Computed values

With AM05, we obtain for a substitutional Cu impurity at the Al site (Cu_Al) (site 2 of 2) in D022 niobium trialuminide (1 out of 27) a DOS within ~0.4 eV of EF of 0.259 states/eV per atom.
With r2SCAN+D3(BJ), we obtain for Al3BN2P2 (P-4m2) a calculated widest band gap in the vicinity of the Fermi level of 0.681 eV and a calculated energy separation between the highest filled and lowest empty states of 0.681 eV.
Calculations on a neutral Sc antisite on the Pd site (Sc_Pd) in Mg2 Pd1 Sc2 (I4/mmm) (25-atom simulation cell, with respect to the elemental phases) with PET-OMAD-S (machine-learned potential) yield an energy of formation of 2.2 eV.
With GGA-PBEsol, we obtain for the (010) surface plane of NaO₃ (sodium ozonide) (Imm2) (thickness t = 8.1 Å) a surface energy σ of 0.5 J/m^2.
Calculations on a neutral interstitial O atom (Oᵢ) in Ag1 Co4 Ta1 (F4̄3m) (periodic cell with 24 atoms) with GGA-PBEsol yield a DOS within ~0.4 eV of EF of 1.208 states/eV per atom, a spin polarisation in the vicinity of the Fermi level of -34.51 %, a M_tot per cell of 8.271 μ_B and a highest spin moment of any atom of 0.833 μ_B.
With SevenNet-l3i5 (machine-learned potential), we obtain for Ge3 Nb1 Ta4 (I4/mcm) (remark: without LO-TO splitting) a top zone-centre optical mode of 333 cm⁻¹.
Calculations on a neutral Ta monovacancy (V_Ta) (site 2 of 5) in Nb1 Ta11 (C2/m) (36-atom supercell, Ta-rich conditions) with r2SCAN+SOC (remark: doubtful: it includes the strain energy of another functional's geometry) yield an energy of formation of 3.2 eV.
With r²SCAN, we obtain for the (100) surface plane of Ga1 Ge2 Ni2 (Pmmn) (thickness t = 8.0 Å) an E_vac − EF of 4.7 eV.
With GGA-PBEsol, we obtain for the (100) surface plane of UOSe (uranium oxide selenide) (P4/nmm) (thickness t = 7.6 Å) a highest spin moment of any atom of 1.739 μ_B.
With GGA-PBEsol, we obtain for a substitutional Tl impurity at the Cd site (Tl_Cd) (site 1 of 5) in ordered CdS₀.₂Te₀.₈ (Cm) (1 out of 15) (remark: doubtful) a M_tot per cell of 0.098 μ_B and a highest spin moment of any atom of 0.016 μ_B.
With GGA-PBEsol, we obtain for the (110) surface of IrRhZnSi (F-43m) (6.3 Å film) an E_vac − EF of 5.1 eV.
Calculations on a neutral N monovacancy (V_N) (site 4 of 5) in Al3 Ga3 N5 P1 (Cm) (36-atom simulation cell, with respect to the elemental phases) with GGA-PBEsol yield an energy of formation of 4.4 eV.
Calculations on a neutral H monovacancy (V_H) (1-fold site) in Cu2 F2 H3 K1 O8 P2 (C2/m) (periodic cell with 36 atoms) with SCAN+rVV10 (remark: doubtful: the moment doesn't fit the electron count, so bands are partly filled on this k-mesh) yield a M_tot per cell of 3.5 μ_B and a highest spin moment of any atom of 0.789 μ_B.
Calculations on a substitutional Fe impurity at the Co site (Fe_Co) in Al5 Co1 Nb1 (P4/mmm) (1 out of 4) with HSE yield a DOS within ~0.4 eV of EF of 0.368 states/eV per atom.
With HISS+SOC, we obtain for the (110) surface of Ir2CoGe4 (C2/m) (9.8 Å film) a calculated band-gap energy of 0.0 eV.
Calculations on TiNbVSn (F-43m) with r²SCAN (remark: doubtful) yield a magnetization M of 0.0 Bohr magnetons per atom.